Computed values

Task: estimate the DFT-r2SCAN result for Cd₂GeTe₄ [I-42m].
Answer: volume 35.5 Å³/atom

Q: What does CHGNet 0.3.0 (machine-learned potential) give for BaSc₂FeO₆ [R-3] (remark: without LO-TO splitting)?
A: The highest zone-center phonon frequency is 548 cm-1.